We ran LDA on monoclinic HfZrTiSiO8 (space group P2) and found that its electron effective mass is 0.92 mₑ.